Calculated properties

We ran r²SCAN with HSE06 band edges on the a-Al2O3/largely disordered CuHf interface, with 7 O/nm² at the interface (remark: a learned potential made the glass; doubtful) and found that its Schottky barrier to the valence band is 4.807 eV. When NiPb on amorphous HfSiO4 is calculated with r²SCAN with HSE06 band edges (remark: a learned potential made the glass; doubtful), the Schottky barrier to the valence band is 4.471 eV. When the a-Al2O3/crystalline Hf3MoC4 interface, with 4.5 O/nm² at the interface is calculated with r²SCAN with HSE06 band edges (remark: a learned potential made the glass; doubtful), the Schottky barrier to the valence band is 4.261 eV. When the a-HfSiO4/largely disordered LaW interface, with 4.5 O/nm² at the interface is calculated with r²SCAN with HSE06 band edges (remark: a learned potential made the glass; doubtful), the Schottky barrier to the valence band is 5.001 eV. We ran r²SCAN+rVV10 with HSE06 band edges on Cmcm NiB(010) on Fm-3m PbSe(100) (remark: this method failed a lab check: a barrier's change between two metals on one substrate) and found that its Schottky barrier to the valence band is 0.27 eV. When amorphous Hf0.5Zr0.5O1.22N0.52 on GaN is calculated with r²SCAN with hybrid band edges (remark: a learned potential made the glass), the valence band discontinuity (barrier for holes) is 0.354 eV. We ran r²SCAN with HSE06 band edges on the a-SiO2/Pd3Ta interface (remark: a learned potential made the glass; doubtful) and found that its Schottky barrier to the valence band is 4.858 eV. We ran r²SCAN with HSE06 band edges on the a-HfSiO4/crystalline IrW interface, with 2 O/nm² at the interface (remark: a learned potential made the glass; doubtful) and found that its Schottky barrier to the valence band is 3.991 eV. When the 4H-SiC/a-Zr0.8Ti0.2O1.45N0.36 interface is calculated with r²SCAN with hybrid band edges (remark: a learned potential made the glass), the valence band discontinuity (barrier for holes) is 1.263 eV. We ran r²SCAN with HSE06 band edges on crystalline TaTiN2 on amorphous ZrO2 (remark: a learned potential made the glass; doubtful) and found that its Schottky barrier to the valence band is 4.275 eV. When the GaN/a-Ba0.6Hf0.4O1.4 interface is calculated with r²SCAN with hybrid band edges (remark: a learned potential made the glass), the valence band discontinuity (barrier for holes) is 0.40 eV. We ran r²SCAN with HSE06 band edges on the a-ZrO2/V3Co interface (remark: a learned potential made the glass; doubtful) and found that its Schottky barrier to the valence band is 3.945 eV. We ran r²SCAN with HSE06 band edges on the a-HfO2/largely disordered AuRu interface, with 7 O/nm² at the interface (remark: a learned potential made the glass; doubtful) and found that its Schottky barrier to the valence band is 1.937 eV. When the a-Al2O3/NiY interface is calculated with r²SCAN with HSE06 band edges (remark: a learned potential made the glass; doubtful), the Schottky barrier to the valence band is 4.945 eV. When crystalline Sc on amorphous HfO2 with 2 O/nm² between them is calculated with r²SCAN with HSE06 band edges (remark: a learned potential made the glass; doubtful), the Schottky barrier to the valence band is 4.538 eV. We ran r²SCAN with HSE06 band edges on IrTi on amorphous HfSiO4 (remark: a learned potential made the glass; doubtful) and found that its Schottky barrier to the valence band is 4.633 eV.